Calculated properties

Na2Sb(SO4)F3 [Cmce]
functional: r2SCAN
avg. Bader charge (Na): 0.91 e
avg. Bader charge (Sb): 2.19 e
avg. Bader charge (S): 4.07 e
avg. Bader charge (O): -1.44 e
avg. Bader charge (F): -0.77 e

LaAlSn [P-6m2]
functional: r2SCAN
avg. Bader charge (La): 1.34 e
avg. Bader charge (Al): 0.65 e
avg. Bader charge (Sn): -1.99 e

FeCo [P21/m]
functional: r2SCAN
avg. Bader charge (Fe): 0.19 e
avg. Bader charge (Co): -0.19 e

HfRh4Si2 [Pnma]
functional: r2SCAN
avg. Bader charge (Hf): 1.85 e
avg. Bader charge (Rh): -0.88 e
avg. Bader charge (Si): 0.84 e